Simulation summary

Ag2SnSe2Te (Cmc21) by PET-OMAD-S (machine-learned potential) => Hill shear modulus 11.86 GPa, aggregate Young's modulus Y (VRH) 32.77 GPa, Voigt-Reuss-Hill Poisson ratio ν_VRH 0.382, longitudinal sound velocity vl (polycrystalline) 3.219 km s⁻¹, isotropic aggregate VS 1.408 km s⁻¹, Debye temperature ΘD from the average sound velocity 154.6 K
Nb₃Ru, thin film exposing the (010) face, parent-cubic {110} orientation, thickness of about 9 Å, with replacement of the outermost niobium by vanadium by SG4 (remark: doubtful) => electronic density of states near the Fermi level (within about 0.2 eV) 1.121 states/eV per atom